| Compound | Symmetry | Functional | ΔE(VB1–VB2) [eV] |
|---|---|---|---|
| Sm3AuO6 | P-1 | r²SCAN | 0.17 |
| BaCaHfSnO6 | No. 216 | r²SCAN | 0.00 |
| Ag3SbTe3 | No. 148 | r2SCAN+rVV10 | 0.21 |
| K2Sn3Cl8 | No. 12 | r2SCAN+rVV10 | 0.06 |
| NaMgBO3 | No. 15 | r²SCAN | 0.00 |
| Li4PtTiO6 | No. 5 | r²SCAN | 0.29 |
| Rb2CuCl5 | I4mm | r2SCAN+rVV10 | 0.30 |
| TbPtSb | No. 216 | r²SCAN | 0.00 |
| Cs3LaBi2Se6 | No. 12 | r2SCAN+rVV10 | 0.05 |
| K3Zn2SnF9 | P-3m1 | r²SCAN | 2.22 |
| C5H5NO4S | No. 19 | r2SCAN+rVV10 | 0.00 |
| CsSO3F | No. 14 | r²SCAN | 0.00 |
| RbCdGaF6 | No. 74 | r²SCAN | 0.30 |
| NdSmO2(O2) | No. 8 | r²SCAN | 0.46 |
| SrScO(AsO4) | C2/c | r²SCAN | 0.14 |
| C13H16N4O2 | P-1 | r2SCAN+rVV10 | 0.01 |
| C6H5N3O2 | No. 19 | r2SCAN+rVV10 | 0.00 |
| KYMgBr6 | No. 163 | r2SCAN+rVV10 | 0.00 |
| Zn3O(SO4)2 | No. 11 | r²SCAN | 0.32 |
| NH4SbCl6 | No. 15 | r2SCAN+rVV10 | 0.00 |
| RbGaTe2 | No. 140 | r2SCAN+rVV10 | 0.00 |
| C6H14N4 | No. 15 | r2SCAN+rVV10 | 0.01 |
| Ba2CaPbSe4 | No. 10 | r2SCAN+rVV10 | 0.48 |
| YScPt2Sb2 | Pm | r²SCAN | 0.00 |